According to HISS, a substitutional lanthanum impurity at the hafnium site next to a vacant oxygen site (La_Hf–Vac_O) in m-hafnium dioxide (on the O site with 3 Hf neighbours at a mean 2.08 Å, net spin 1 μB at charge +2 and 0 μB at charge +1) (remark: such values missed their lab check) has a vertical luminescence energy for conduction-band electron capture, initial defect charge +2 of 4.38 eV.